Simulation summary

We ran r2SCAN+rVV10 on a C atom (bonded to 3 H and O) of intact adsorbed SiMe3(OMe) on F-terminated m-HfO2(-111) (18.3 F nm⁻²) (surface concentration Γ = 0.76 nm⁻²) (remark: the surface is metastable, as it has a lower form; a bond of the surface opens) and found that its shortest C–H bond length is 1.08 Å, its longest C–H bond length is 1.09 Å, its C–O bond length is 1.47 Å and its vertical position with respect to the top non-H surface atom prior to adsorption is 1.5 Å. When the gas-phase ion-pair formation e⁻ + Te(NH2)(NHtBu) → Te(NHtBu)⁺ + NH2⁻ + e⁻ is calculated with CCSD(T)//ωB97X-D3(BJ) (remark: not checked against measurements; a ground state's spin is unsure), the reaction threshold energy from thermochemistry at 0 K is 8.95 eV. We ran ωB97M-V//ωB97X-D3(BJ) on gaseous MoO2Cl2(thf) (name: dichlorodioxo(tetrahydrofuran)molybdenum) (remark: not checked against measurements) and found that its ionisation energy (vertical) is 10.75 eV, its adiabatic ionisation energy (cation relaxes to weakly associated fragments) is 9.38 eV, its electron affinity at the fixed neutral geometry is 1.36 eV, its AEA (anion consists of loosely bound fragments) is 2.54 eV and its vertical photodetachment energy of the anion (loosely associated fragments) is 3.54 eV. When an O atom (bonded to 3 In and 1 Ga; 2.76 Å from the defect) at an O vacancy holding one H (charge +1; as H on metal; the missing O was bonded to 3 In; nearest metals In at 2.0 Å, In at 2.1 Å, In at 2.3 Å, Zn at 2.8 Å and Ga at 3.3 Å) in amorphous In-Ga-Zn oxide (In:Ga:Zn = 3:1:1) is calculated with DFT (r2SCAN) (remark: not checked against measurements; a learned potential made the glass; includes a lasting rearrangement of the glass; without the cell's charged background, about 0.2 eV higher per unit of positive charge; with the core hole its sign may differ), the initial-state O 1s core-level binding energy shift relative to the O average in the defect-free film is -0.23 eV and the initial-state ΔBE(O 1s) vs. the same atom without the defect is 0.13 eV.